DFT results

Calculations on tetragonal GeTeZr in P4/nmm with r2SCAN meta-GGA yield a net magnetic moment μ of 0.0 μ_B/atom.
Calculations on rhombohedral B5BeTa3 in R32 with r2SCAN meta-GGA yield a net magnetic moment μ of 0.0 μ_B/atom.
With r2SCAN+D4, we obtain for sulvanite-type Cu3NbTe4 a net magnetic moment μ of 0.0 μ_B/atom.
With r2SCAN meta-GGA, we obtain for hexagonal B2Ir3Zn in P6/mmm a net magnetic moment μ of 0.0 μ_B/atom.
With HSE06+D3, we obtain for monoclinic Bi2Cl5O2Tl in C2/m a net magnetic moment μ of 0.0 μ_B/atom.
With r2SCAN meta-GGA, we obtain for hexagonal B2BaIr3 in P6/mmm a net magnetic moment μ of 0.0 μ_B/atom.
With DFT (PBE), we obtain for orthorhombic AuBa2Cu in Amm2 a net magnetic moment μ of 0.0 μ_B/atom.
Calculations on tetragonal As2CdO8Th in I-4 with r2SCAN+rVV10 yield a net magnetic moment μ of 0.0 μ_B/atom.
Calculations on bowieite (dirhodium trisulfide) with r2SCAN meta-GGA yield a net magnetic moment μ of 0.0 μ_B/atom.
With r2SCAN+rVV10, we obtain for hexagonal Hf2LiTe3 in P63/mmc a net magnetic moment μ of 0.0 μ_B/atom.
Calculations on half-Heusler BiNiY with r2SCAN meta-GGA yield a net magnetic moment μ of 0.0 μ_B/atom.
With r2SCAN meta-GGA, we obtain for zircon lutetium vanadate a net magnetic moment μ of 0.0 μ_B/atom.
With r2SCAN meta-GGA, we obtain for tetragonal Al2Si2Sr in I4/mmm a net magnetic moment μ of 0.0 μ_B/atom.
Calculations on trigonal Ge3In2O18Te3 in P-3c1 with r2SCAN meta-GGA yield a net magnetic moment μ of 0.0 μ_B/atom.
With r2SCAN meta-GGA, we obtain for NbGeSb in P4/nmm a net magnetic moment μ of 0.0 μ_B/atom.
Calculations on tetragonal IrLaSiSnZn in P4/nmm with r2SCAN meta-GGA yield a net magnetic moment μ of 0.0 μ_B/atom.